- triclinic YVSeS3 [P-1, No. 2]: r2SCAN+rVV10 field gradient Vzz (Se) -3.46 ×10²¹ V/m², field gradient's asymmetry (Se) 0.09